Calculations on LaAcInN3 in No. 11 with DFT (r2SCAN) yield an energy above hull of 0.0 meV/atom, a cohesive energy of 5.04 eV/atom, a density of 8.38 g/cm³ and a formation energy with spin-orbit coupling of -0.998 eV/atom.
With DFT (r2SCAN), we obtain for Cr2MnGeN in I4/mcm an interband ε2 (0.5 eV) of 28, an interband ε2 (0.75 eV) of 18, an interband ε2 (1 eV) of 25, an interband ε2 (1.25 eV) of 27, an interband ε2 (1.5 eV) of 24 and an interband ε2 (2 eV) of 18.